Computed values

When Ti2GaC (R3m) is calculated with r²SCAN, the enthalpy of formation is -0.86 eV per atom.

When TaNbCo3Ni (R3m) is calculated with DFT-LDA, the enthalpy of formation is -0.27 eV per atom.

When Co₂CaGe₂ (I4/mmm) is calculated with LAK, the enthalpy of formation is -0.22 eV per atom.

When ferroelectric orthorhombic HfO₂ is calculated with HSE, the enthalpy of formation is -3.61 eV per atom. In the lab, HfO2 (phase not stated) shows a formation enthalpy of -271.5 kcal/mol, or -3.924 eV/atom (298 K).